Calculated properties

## hexagonal zinc monosulfide, +1.2% shear deformation between [11-20] and [1-100]
DFT-PBE results
elastic strain energy: 0.264 meV atom⁻¹
shear component of the stress tensor: 0.383 GPa

## AuCl, sheet, on the lattice of AuBr
DFT (LDA) results
directional harmonic mean hole mass ⟨1/m_h*⟩⁻¹: 0.543 m_0